DFT-HSE06 predicts that PtNi$_{2}$B (Cmcm) (remark: doubtful: it includes the strain energy of another functional's geometry) has an energy of formation of -0.2 eV per atom.
DFT-PBEsol predicts that Zr$_{5}$NiPt$_{2}$ (P$\bar{4}$m2) has an energy of formation of -0.6 eV per atom.
BEEF-vdW predicts that MnAg$_{4}$Pt$_{4}$ (Cm) (remark: doubtful: it includes the strain energy of another functional's geometry) has an energy of formation of 0.0 eV per atom.
DFT-r2SCAN predicts that WPt$_{2}$ (Cmcm) has an energy of formation of -0.3 eV per atom.
MACE-MPA-0 (machine-learned potential) gives SrAs2Se4 (P1) an energy of formation of -0.6 eV per atom.
DFT-PBEsol predicts that Nb$_{3}$Ir$_{4}$Zn (P4/mmm) has an energy of formation of -0.5 eV per atom.
DFT-PBEsol gives K$_{2}$NaP (P6$_{3}$mc) an energy of formation of -0.2 eV per atom.
DFT-r2SCAN predicts that HfZr$_{2}$Ru$_{3}$Co$_{3}$Al$_{3}$ (Imm2) has an energy of formation of -0.6 eV per atom.
DFT (LDA) predicts that Ba2SiO4 (P21/m) (remark: doubtful: it includes the strain energy of another functional's geometry) has an energy of formation of -3.2 eV per atom. In experiments on Ba2SiO4 (Pnma), the formation enthalpy is -2287.8 kJ/mol, or -3.3874 eV/atom (298 K).
PET-MAD-S 1.6 (machine-learned potential) predicts that BaLa$_{2}$Pt (R$\bar{3}$m) has an energy of formation of -0.6 eV per atom.
DFT-PBEsol gives Ru$_{2}$CuO$_{6}$ (P4$_{2}$/mnm) an energy of formation of -0.9 eV per atom.
vdW-DF-cx predicts that NaTaBr6 (C2/m) (remark: doubtful: it includes the strain energy of another functional's geometry) has an energy of formation of -1.4 eV per atom.